Calculated properties

formula, symmetry, functional, total magnetic moment per atom [Bohr magnetons per atom]
tetragonal Hg2V, No. 139, WC, 0.00